Calculated properties

HSE06 on r²SCAN geometries gives an In atom (neighbours O at 2.16, 2.16, 2.24 and 2.32 Å; nearest metal Zn at 3.29 Å; 1.96 Å from the defect) with the most spin in its sphere at an O vacancy (charge +1; the missing O was bonded to 1 In, 1 Ga and 1 Zn; nearest metals In at 2.0 Å, Zn at 2.0 Å, Ga at 2.6 Å, Ga at 3.2 Å and In at 3.8 Å) in amorphous InGaZnO4 (cooled at 3 K/ps) (remark: a learned potential made the glass; it may ionize in a larger cell; this form is never the stable one in HSE06) a spin-up minus spin-down s-electron count in the atomic PAW sphere of 0.202 electrons, an on-site p spin magnetisation within the PAW radius of 0.077 electrons and a d-orbital spin population in the atom's PAW sphere of 0.003 electrons.